DFT results

Ba₂Cu₃O₅ (barium copper oxide) (Cmmm), neutral O monovacancy (site 3 of 3), 50-atom supercell, referenced to the pure elements | BLYP (remark: doubtful: it includes the strain energy of another functional's geometry) | formation energy: 2.1 eV
Sc₂NiPtSe₇ (scandium nickel platinum selenide) (Imma) | PET-OMat-S (machine-learned potential) | S-wave velocity of the polycrystalline material: 2.159 km s⁻¹ | elastic Debye temperature θD: 258.7 K
Ir-Co-Pt-Al compound IrCoPtAl (P4mm), (110)-oriented surface, 3.9 Å thick | HSE06 | workfunction: 4.7 eV
Ta-W compound Ta₅W₃ (P4/mmm), (110)-oriented surface, 11.4 Å thick | PBEsol | surface energy γ: 3.0 J/m^2
V-Pd compound VPd₅ (Cmmm), (010)-oriented surface, 11.4 Å thick | HSE06 | magnetic moment: 0.3 μB/atom
Ca-Ag-Ga compound CaAg₂Ga₂ (P4/nmm) | SevenNet-0 (machine-learned potential) (remark: without LO-TO splitting) | top zone-centre optical mode: 205 cm-1
Sr4Ni4Sn2SiGe5 (Cm) | HSE06 (remark: doubtful: it includes the strain energy of another functional's geometry) | Sr₂Ni₂SnSi₃–Sr₂Ni₂SnGe₃ mixing energy (Cm endmembers as reference): 5.907 meV/atom
La-Co-Sn-Bi compound La₄CoSnBi (P2₁/m), neutral antisite Co on the Sn sublattice, 28-atom supercell, referenced to the pure elements | MACE-MPA-0 (machine-learned potential) | formation energy: 3.1 eV